Calculated properties

CoThI6 in C2, #5 was studied in r²SCAN+U+rVV10, where its largest atomic moment equals 2.64 μB, its magnetisation equals 0.00 T and its lead of parallel spins over the best other order equals -1 meV per magnetic atom. Within r²SCAN, MnMoN2 in R3m, #160 is found to have a largest atomic moment of 3.83 μB, a magnetisation of 0.00 T and a lead of parallel spins over the best other order of -235 meV per magnetic atom. Within r²SCAN, K4MnOF4 in R3m, #160 is found to have a largest atomic moment of 3.95 μB, a magnetisation of 0.00 T and a lead of parallel spins over the best other order of -110.1 meV per magnetic atom. PbMnF6 in R-3, #148 was studied in HSE, where its largest atomic moment equals 2.53 μB and its magnetisation equals 0.00 T. CrFe2Ge2Sb in Amm2, #38 was studied in r²SCAN, where its largest atomic moment equals 2.32 μB, its magnetisation equals 0.77 T, its size of the spin polarisation at Fermi level equals 10 % and its lead of parallel spins over the best other order equals 26.4 meV per magnetic atom. Cs2NaUBr6 in Fm-3m, #225 was studied in r²SCAN+rVV10 (remark: the magnetic order is undecided), where its largest atomic moment equals 2.75 μB, its magnetisation equals 0.09 T and its lead of parallel spins over the best other order equals 0.0 meV per magnetic atom. Mn2MoO4 in C2/c was studied in r²SCAN+U+rVV10, where its largest atomic moment equals 4.13 μB, its magnetisation equals 0.00 T and its lead of parallel spins over the best other order equals -52 meV per magnetic atom. Within r²SCAN, tetragonal Ba2EuCu3O6 is found to have a largest atomic moment of 6.07 μB, a magnetisation of 0.00 T, a size of the spin polarisation at Fermi level of 0.0 % and a lead of parallel spins over the best other order of -116 meV per magnetic atom. Within r²SCAN+U, Cr2O3 in P6322, #182 is found to have a largest atomic moment of 2.44 μB, a magnetisation of 0.00 T and a lead of parallel spins over the best other order of -256 meV per magnetic atom. As measured, Cr2O3 (corundum, R-3c) has an ordered moment of 2.76 μB (for Cr, extrapolated to 0 K). Within r²SCAN+rVV10, VP2O7 in P21, #4 (remark: the magnetic order is undecided) is found to have a largest atomic moment of 0.81 μB, a magnetisation of 0.09 T and a lead of parallel spins over the best other order of 0.0 meV per magnetic atom. Within r²SCAN, AcMnSi in P4/nmm, #129 is found to have a largest atomic moment of 3.67 μB, a magnetisation of 0.00 T, a size of the spin polarisation at Fermi level of 0.0 % and a lead of parallel spins over the best other order of -171 meV per magnetic atom. Gd4BiO4Br in C2/m, #12 was studied in r²SCAN+rVV10, where its largest atomic moment equals 6.84 μB, its magnetisation equals 0.00 T, its size of the spin polarisation at Fermi level equals 0.0 % and its lead of parallel spins over the best other order equals -6.1 meV per magnetic atom.